First-principles data

C₁₂H₁₂Cl₃N₂Sb (P-1), Mössbauer signal from 121Sb nuclei by r²SCAN+rVV10 -> Sb isomer shift δ (vs. InSb) -7.90 mm/s, eQV_zz(Sb) 7.01 mm/s, zz component of the Sb electric-field-gradient tensor in its principal axis system -16.0 ×10²¹ V/m², (Vxx − Vyy)/Vzz at the Sb site 0.48
AuSb2H4F16 (P-1), 121Sb Mössbauer spectrum by r²SCAN+rVV10 -> Sb isomer shift δ (vs. InSb) 9.81 mm/s, eQV_zz(Sb) 2.91 mm/s, zz component of the Sb electric-field-gradient tensor in its principal axis system -6.64 ×10²¹ V/m², (Vxx − Vyy)/Vzz at the Sb site 0.71
Sr₄GaSb₄ (P4₂/nmc), Mössbauer signal from 121Sb nuclei by r²SCAN+rVV10 -> Sb isomer shift δ (vs. InSb) 0.75 mm/s, eQV_zz(Sb) -9.98 mm/s, zz component of the Sb electric-field-gradient tensor in its principal axis system 22.8 ×10²¹ V/m², (Vxx − Vyy)/Vzz at the Sb site 0.13
Pt₆AgSb (Fm-3m), Mössbauer signal from 121Sb nuclei by DFT (r2SCAN) -> Sb isomer shift δ (vs. InSb) 0.35 mm/s, eQV_zz(Sb) 0.00 mm/s
Au₃InGaSb (P2₁/m), Mössbauer signal from 121Sb nuclei by DFT (r2SCAN) -> Sb isomer shift δ (vs. InSb) -2.94 mm/s, eQV_zz(Sb) -1.49 mm/s, zz component of the Sb electric-field-gradient tensor in its principal axis system 3.40 ×10²¹ V/m², (Vxx − Vyy)/Vzz at the Sb site 0.18
Ti6GaSb (Amm2), 121Sb Mössbauer spectrum by DFT (r2SCAN) -> Sb isomer shift δ (vs. InSb) 2.79 mm/s, eQV_zz(Sb) -1.89 mm/s, zz component of the Sb electric-field-gradient tensor in its principal axis system 4.31 ×10²¹ V/m², (Vxx − Vyy)/Vzz at the Sb site 0.12
SrAuSb (P6₃/mmc), Mössbauer signal from 121Sb nuclei by r²SCAN+rVV10 -> Sb isomer shift δ (vs. InSb) 1.40 mm/s, eQV_zz(Sb) 9.74 mm/s, zz component of the Sb electric-field-gradient tensor in its principal axis system -22.2 ×10²¹ V/m², (Vxx − Vyy)/Vzz at the Sb site 0.00
Cs3NaSb2 (C2/c), 121Sb Mössbauer spectrum by r²SCAN+rVV10 -> Sb isomer shift δ (vs. InSb) 0.40 mm/s, eQV_zz(Sb) -19.22 mm/s, zz component of the Sb electric-field-gradient tensor in its principal axis system 43.8 ×10²¹ V/m², (Vxx − Vyy)/Vzz at the Sb site 0.18
SmSbTe (P4/nmm), Mössbauer signal from 121Sb nuclei by r²SCAN+rVV10 -> Sb isomer shift δ (vs. InSb) -1.06 mm/s, eQV_zz(Sb) 19.25 mm/s, zz component of the Sb electric-field-gradient tensor in its principal axis system -43.9 ×10²¹ V/m², (Vxx − Vyy)/Vzz at the Sb site 0.00
Pd₅PtSb₂ (Pbam), Mössbauer signal from 121Sb nuclei by DFT (r2SCAN) -> Sb isomer shift δ (vs. InSb) 0.70 mm/s, eQV_zz(Sb) -0.35 mm/s, zz component of the Sb electric-field-gradient tensor in its principal axis system 0.79 ×10²¹ V/m², (Vxx − Vyy)/Vzz at the Sb site 0.18
LuCd₂SbO₆ (R3), Mössbauer signal from 121Sb nuclei by DFT (r2SCAN) -> Sb isomer shift δ (vs. InSb) 8.18 mm/s, eQV_zz(Sb) -0.11 mm/s, zz component of the Sb electric-field-gradient tensor in its principal axis system 0.26 ×10²¹ V/m², (Vxx − Vyy)/Vzz at the Sb site 0.00
Ti8In2Sb (C2/m), 121Sb Mössbauer spectrum by DFT (r2SCAN) -> Sb isomer shift δ (vs. InSb) 2.78 mm/s, eQV_zz(Sb) -1.93 mm/s, zz component of the Sb electric-field-gradient tensor in its principal axis system 4.40 ×10²¹ V/m², (Vxx − Vyy)/Vzz at the Sb site 0.73